DFT results

1. In5NP4 (R3m): PBEsol elastic stiffness c44 27.80 GPa, Hill-averaged Poisson ratio 0.313, empirically predicted hardness HV 4.665 GPa, longitudinal wave velocity of the polycrystalline aggregate 4.727 km s⁻¹, transverse elastic wave velocity in the polycrystal 2.468 km s⁻¹, θD^el 287.8 K
2. CuNiP (F-43m, #216): r2SCAN elastic stiffness c44 68.78 GPa, Hill-averaged Poisson ratio 0.333, longitudinal wave velocity of the polycrystalline aggregate 5.985 km s⁻¹, transverse elastic wave velocity in the polycrystal 2.996 km s⁻¹, θD^el 430.9 K
3. RbLi2Bi (R-3m): PBEsol elastic stiffness c44 5.06 GPa, Hill-averaged Poisson ratio 0.200, longitudinal wave velocity of the polycrystalline aggregate 2.747 km s⁻¹, transverse elastic wave velocity in the polycrystal 1.682 km s⁻¹, θD^el 176.4 K
4. CdSc2ZrO (P4/mmm, #123): MACE-MPA-0 (machine-learned potential) elastic stiffness c44 75.87 GPa, Hill-averaged Poisson ratio 0.226, longitudinal wave velocity of the polycrystalline aggregate 5.768 km s⁻¹, transverse elastic wave velocity in the polycrystal 3.430 km s⁻¹, θD^el 433.6 K
5. Lu2NS (P63/mmc): PET-OMat-S (machine-learned potential) elastic stiffness c44 90.73 GPa, Hill-averaged Poisson ratio 0.217, longitudinal wave velocity of the polycrystalline aggregate 4.864 km s⁻¹, transverse elastic wave velocity in the polycrystal 2.922 km s⁻¹, θD^el 378.4 K
6. In7P5As2 (R3m, #160): SevenNet-l3i5+D3(BJ) (machine-learned potential) elastic stiffness c44 28.26 GPa, Hill-averaged Poisson ratio 0.289, empirically predicted hardness HV 4.784 GPa, longitudinal wave velocity of the polycrystalline aggregate 4.634 km s⁻¹, transverse elastic wave velocity in the polycrystal 2.523 km s⁻¹, θD^el 281.3 K
7. Mg3SnTe4 (R-3m, #166): MACE-MPA-0 (machine-learned potential) elastic stiffness c44 27.87 GPa, Hill-averaged Poisson ratio 0.253, longitudinal wave velocity of the polycrystalline aggregate 3.752 km s⁻¹, transverse elastic wave velocity in the polycrystal 2.158 km s⁻¹, θD^el 234.1 K
8. MnGa12 (Im-3, #204): PBEsol elastic stiffness c44 49.27 GPa, maximum site-projected spin moment 0.583 Bohr magnetons, Hill-averaged Poisson ratio 0.238, longitudinal wave velocity of the polycrystalline aggregate 4.434 km s⁻¹, transverse elastic wave velocity in the polycrystal 2.599 km s⁻¹, θD^el 340.9 K
9. InBNP (R3m): PBEsol elastic stiffness c44 52.43 GPa, Hill-averaged Poisson ratio 0.264, longitudinal wave velocity of the polycrystalline aggregate 6.779 km s⁻¹, transverse elastic wave velocity in the polycrystal 3.837 km s⁻¹, θD^el 530.4 K
10. TiVCSi (P-3m1): PET-OMAD-S (machine-learned potential) elastic stiffness c44 170.8 GPa, Hill-averaged Poisson ratio 0.220, longitudinal wave velocity of the polycrystalline aggregate 8.440 km s⁻¹, transverse elastic wave velocity in the polycrystal 5.057 km s⁻¹, θD^el 731.9 K
11. Ti4B2PSe (P-6m2, #187): MACE-MPA-0 (machine-learned potential) elastic stiffness c44 118.5 GPa, Hill-averaged Poisson ratio 0.241, longitudinal wave velocity of the polycrystalline aggregate 7.344 km s⁻¹, transverse elastic wave velocity in the polycrystal 4.291 km s⁻¹, θD^el 588.1 K
12. GaAlSe3 (R3c): PET-OMAD-S (machine-learned potential) elastic stiffness c44 21.38 GPa, Hill-averaged Poisson ratio 0.328, longitudinal wave velocity of the polycrystalline aggregate 4.651 km s⁻¹, transverse elastic wave velocity in the polycrystal 2.355 km s⁻¹, θD^el 285.7 K
13. Be4CdS5 (I-4m2, #119): PET-OMAD-S (machine-learned potential) elastic stiffness c44 53.75 GPa, Hill-averaged Poisson ratio 0.268, longitudinal wave velocity of the polycrystalline aggregate 6.768 km s⁻¹, transverse elastic wave velocity in the polycrystal 3.810 km s⁻¹, θD^el 501.5 K
14. Ga2Al2AsBi3 (P3m1, #156): PBEsol elastic stiffness c44 19.10 GPa, Hill-averaged Poisson ratio 0.288, longitudinal wave velocity of the polycrystalline aggregate 3.487 km s⁻¹, transverse elastic wave velocity in the polycrystal 1.901 km s⁻¹, θD^el 204.3 K
15. PtCu2Sn2 (P-6m2, #187): PET-MAD-S 1.6 (machine-learned potential) elastic stiffness c44 22.00 GPa, Hill-averaged Poisson ratio 0.382, longitudinal wave velocity of the polycrystalline aggregate 3.910 km s⁻¹, transverse elastic wave velocity in the polycrystal 1.708 km s⁻¹, θD^el 218.1 K
16. Cd2HgSTe2 (I-4m2, #119): PBEsol elastic stiffness c44 20.39 GPa, Hill-averaged Poisson ratio 0.359, longitudinal wave velocity of the polycrystalline aggregate 3.221 km s⁻¹, transverse elastic wave velocity in the polycrystal 1.510 km s⁻¹, θD^el 161.3 K
17. CdZnSi2P4 (I-4): PET-MAD-S 1.6+D3(BJ) (machine-learned potential) elastic stiffness c44 60.60 GPa, Hill-averaged Poisson ratio 0.267, longitudinal wave velocity of the polycrystalline aggregate 6.204 km s⁻¹, transverse elastic wave velocity in the polycrystal 3.498 km s⁻¹, θD^el 428.3 K
18. Nb2Si (I4/mcm, #140): PET-OMAD-S (machine-learned potential) elastic stiffness c44 87.18 GPa, Hill-averaged Poisson ratio 0.311, longitudinal wave velocity of the polycrystalline aggregate 5.690 km s⁻¹, transverse elastic wave velocity in the polycrystal 2.980 km s⁻¹, θD^el 393.6 K
19. strontium zinc oxide (R-3m, #166): SevenNet-l3i5 (machine-learned potential) elastic stiffness c44 4.61 GPa, Hill-averaged Poisson ratio 0.387
20. CaMg2La (Fm-3m, #225): r2SCAN elastic stiffness c44 31.09 GPa, Hill-averaged Poisson ratio 0.240, longitudinal wave velocity of the polycrystalline aggregate 4.354 km s⁻¹, transverse elastic wave velocity in the polycrystal 2.545 km s⁻¹, θD^el 266.4 K
21. TaTiSiC3 (P3m1, #156): MACE-MPA-0 (machine-learned potential) elastic stiffness c44 44.52 GPa, Hill-averaged Poisson ratio 0.327, longitudinal wave velocity of the polycrystalline aggregate 6.071 km s⁻¹, transverse elastic wave velocity in the polycrystal 3.079 km s⁻¹, θD^el 442.3 K
22. PtNiAgAl3 (P4mm): MACE-MPA-0 (machine-learned potential) (remark: doubtful: it relaxed to a cell whose proportions differ from the given one's by over 8%) elastic stiffness c44 34.37 GPa, Hill-averaged Poisson ratio 0.362, longitudinal wave velocity of the polycrystalline aggregate 4.526 km s⁻¹, transverse elastic wave velocity in the polycrystal 2.106 km s⁻¹, θD^el 290.5 K
23. Mg2CuSn (P4/mmm, #123): PET-MAD-S 1.6 (machine-learned potential) elastic stiffness c44 23.30 GPa, Hill-averaged Poisson ratio 0.331, longitudinal wave velocity of the polycrystalline aggregate 4.116 km s⁻¹, transverse elastic wave velocity in the polycrystal 2.067 km s⁻¹, θD^el 258.5 K
24. Ag2GaTlO4 (P-3m1): PET-MAD-S 1.6 (machine-learned potential) elastic stiffness c44 7.38 GPa, Hill-averaged Poisson ratio 0.402